With DFT (LDA), we obtain for tetragonal SnGe2 (space group No. 141) a density of states within about 0.2 eV of the Fermi level of 0.050 states/eV per atom.